DFT results

compound; functional; remark; band offset VBM(film) − VBM(substrate) [eV]; band offset CBM(film) − CBM(substrate) [eV]
tetragonal Ga2AsP(100) [zincblende (110)]/cubic aluminum arsenide (110); r²SCAN+rVV10 with dielectric-dependent hybrid r²SCAN band edges; not checked against measurements; 0.46; 0.06
F-43m ZnTe(110) on F-43m InAs(110), fit 2; r²SCAN+rVV10; this method missed its lab check; -0.07; 1.48
tetragonal copper gallium diselenide (110)/tetragonal zinc tin phosphide (110); r²SCAN+rVV10 with dielectric-dependent hybrid r²SCAN band edges; not checked against measurements; 0.13; -0.34
cubic silicon(100)/trigonal lanthanum oxyselenide (01-11); r²SCAN+rVV10 with HSE06 band edges; -; 1.80; -0.35
Immm RbO(001) on Pnnm In4Se3(010); r²SCAN+rVV10 with HSE06 band edges; -; 0.07; 2.95
Fd-3m C(100) on P2/c ScNbO4(010); r²SCAN+rVV10 with HSE06 band edges; -; 3.31; 3.48
cubic gallium phosphide (100)/monoclinic arsenic telluride (001); r²SCAN+rVV10 with HSE06 band edges; -; -0.44; 1.11
zinc-blende beryllium telluride (110)/tetragonal silver indium sulfide (110), fit 2; r²SCAN+rVV10; this method missed its lab check; 0.16; 1.40
cubic aluminum phosphide (110)/tetragonal zinc germanium arsenide (110), fit 4; r²SCAN+rVV10 with dielectric-dependent hybrid r²SCAN band edges; this method missed its lab check; -1.36; 0.21
silica(001) (P4_12_12)/orthorhombic InGaN2(010) [wurtzite (10-10)]; r²SCAN+rVV10 with HSE06 band edges; -; -2.81; 3.15
cubic zinc selenide (110)/tetragonal InGaP2(100) [zincblende (110)], fit 3; r²SCAN+rVV10 with HSE06 band edges; this method missed its lab check; -0.62; -0.06
fluorite-type radium fluoride (111)/tetragonal cadmium diarsenide (100); r²SCAN+rVV10 with HSE06 band edges; -; -3.14; 3.76
C2/m As2Te3(100) on R-3c GaF3(0001); r²SCAN+rVV10 with HSE06 band edges; -; 6.11; -0.99
mullite-type Bi2Al4O9(001)/orthorhombic distrontium silicide (001); r²SCAN+rVV10 with HSE06 band edges; -; -2.98; 0.09
cubic boron phosphide (111)B/silicon carbide (111)A (F-43m), fit 4; HSE06; not checked against measurements; 1.25; 0.98
cubic aluminum phosphide (110)/tetragonal Si3Ge(112) [diamond structure (110)]; HSE06; not checked against measurements; -1.33; 0.09